First-principles data

the Ti4RhAg (110) surface in P4/mmm (6.4 Å thick layer) was studied in HSE06 hybrid DFT, where its theoretical band gap equals 0.00 eV.

The (001) surface of Ni5Ga6 in Immm (5.9 Å film) was studied in HSE06 hybrid DFT, where its theoretical band gap equals 0.00 eV.